Task: estimate the r²SCAN on r²SCAN+rVV10 geometries result for a surface Si atom (bonded to 3 O, and to O of the adsorbate; 1.9 Å below the adsorbate-free surface's top heavy atom) beside reacted H2O2 (split into OH (on Si) and CH4O (with CH3 from the slab, with no bond to the surface)) on a-SiO2 (4.1 Si-CH3/nm²) (at a coverage of 0.69/nm²) (remark: one small patch, and a learned potential made the glass; other products may be lower).
Answer: initial-state Bader charge of Si (no core hole) 3.23 e and Bader charge on core-ionised Si, counting the hole's positive charge 3.49 e